{"compound": "hexagonal Pr2Br3Cl3", "space_group": "P-6, no. 174", "method": "r2SCAN+rVV10", "crystallographic density Dx [g/cm³]": 4.70, "signed distance to the hull of all other phases (positive above) [meV atom⁻¹]": 3}
{"compound": "tetragonal Rb3Mn4CuP4", "space_group": "I4/mmm, no. 139", "method": "r2SCAN", "crystallographic density Dx [g/cm³]": 3.99, "signed distance to the hull of all other phases (positive above) [meV atom⁻¹]": 2, "cohesive energy per atom [eV atom⁻¹]": 3.29}
{"compound": "orthorhombic LiMn2TeO6", "space_group": "Pnn2, no. 34", "method": "r2SCAN", "crystallographic density Dx [g/cm³]": 5.13, "signed distance to the hull of all other phases (positive above) [meV atom⁻¹]": 85, "cohesive energy per atom [eV atom⁻¹]": 4.48}
{"compound": "monoclinic MgZn2AlN3", "space_group": "P2/m, no. 10", "method": "r2SCAN", "crystallographic density Dx [g/cm³]": 4.69, "cohesive energy per atom [eV atom⁻¹]": 3.90}
{"compound": "rhombohedral K2NiCl6", "space_group": "R-3m, no. 166", "method": "r2SCAN+rVV10", "crystallographic density Dx [g/cm³]": 2.74, "signed distance to the hull of all other phases (positive above) [meV atom⁻¹]": 22, "cohesive energy per atom [eV atom⁻¹]": 3.08}
{"compound": "La5CoGe3", "space_group": "P63/mcm", "method": "r2SCAN", "crystallographic density Dx [g/cm³]": 6.38, "signed distance to the hull of all other phases (positive above) [meV atom⁻¹]": 143, "cohesive energy per atom [eV atom⁻¹]": 4.63, "electronic DOS g(EF) [per eV per atom]": 0.28}
{"compound": "rhombohedral La2Th5O13", "space_group": "R-3m, no. 166", "method": "r2SCAN", "crystallographic density Dx [g/cm³]": 9.05, "signed distance to the hull of all other phases (positive above) [meV atom⁻¹]": 2, "cohesive energy per atom [eV atom⁻¹]": 7.79}
{"compound": "rhombohedral KV(BO3)2", "space_group": "R-3, no. 148", "method": "r2SCAN+rVV10", "crystallographic density Dx [g/cm³]": 3.02, "signed distance to the hull of all other phases (positive above) [meV atom⁻¹]": 107, "cohesive energy per atom [eV atom⁻¹]": 6.04}